DFT results

1. (010) Zn5ReHf6 surface (Cmmm, No. 65): RPBE DFT-RPBE adsorption energy E_ads of Cl -2.34 eV, E_ads of OH (RPBE) -2.00 eV, E_ads(Cl) − E_ads(OH) (RPBE) -0.34 eV
2. TiHf3 (P63/mmc, No. 194), slab: large: RPBE DFT-RPBE adsorption energy E_ads of Cl -2.43 eV, E_ads of OH (RPBE) -2.20 eV, E_ads(Cl) − E_ads(OH) (RPBE) -0.23 eV
3. Mg3Pt6HgGa2 (P4/mmm), (113) surface: RPBE DFT-RPBE adsorption energy E_ads of Cl -0.77 eV
4. (100) CoGeO4 surface (Cmmm, No. 65): RPBE DFT-RPBE adsorption energy E_ads of Cl 0.75 eV
5. (210) CuZrGe surface (Pnma, No. 62): RPBE DFT-RPBE adsorption energy E_ads of Cl -1.62 eV, E_ads of OH (RPBE) -1.20 eV, E_ads(Cl) − E_ads(OH) (RPBE) -0.41 eV
6. (11-21) Ga5BeMg3 surface (P-62m, No. 189), slab: large: RPBE (remark: relaxed again to a volume 8% larger than its try's) DFT-RPBE adsorption energy E_ads of Cl -1.46 eV, E_ads of OH (RPBE) -1.27 eV, E_ads(Cl) − E_ads(OH) (RPBE) -0.19 eV
7. (001) GaTi3Ge2Sb2Te surface (P-4m2, No. 115), slab: large: RPBE DFT-RPBE adsorption energy E_ads of Cl 0.26 eV
8. Ir12Zn12B (Cm), (10-2) surface, slab: large: RPBE DFT-RPBE adsorption energy E_ads of Cl -1.59 eV, E_ads of OH (RPBE) -1.64 eV, E_ads(Cl) − E_ads(OH) (RPBE) 0.06 eV